Calculations on trigonal Cu1 La1 Si1 Te4 (No. 145) with r2SCAN+rVV10 yield a magnetic moment per atom of 0.00 μ_B/atom. With r2SCAN+rVV10, we obtain for monoclinic Nb2 O7 Sn1 (No. 14) a magnetic moment per atom of 0.00 μ_B/atom.